Calculated properties

Formula & Symmetry & Case & Theory & Remark & ⁹¹Zr quadrupole coupling constant CQ [MHz] & Electric field gradient asymmetry parameter & Local spin population from Voronoi analysis [electrons] & s-orbital spin population in the atom's PAW sphere [electrons] & p-projected spin magnetization within the atom's PAW sphere [electrons] & Integrated d spin density inside the atomic PAW sphere [electrons] \\
\hline
monoclinic ZrO2 & P2_1/c, monoclinic & Cl–Mg complex (Cl_O–Mg_Zr), charge 0, spin 1/2, on the O site with 3 Zr at a mean 2.09 Å, about C1 symmetry, nucleus: Zr with 6 O at 2.05 to 2.25 Å and 1 Cl at 2.67 Å, 5.1 Å from the atom with the most spin & HSE06 & this charge is never the stable one & -44.9 & 0.35 & 0.009 & 0.001 & 0.001 & 0.003 \\